Mg2ZnN2(001) surface (I4/mmm, No. 139), top layer Mg, then N, from the bulk band edges by HSE06 -> E_vac − E_VBM 3.47 eV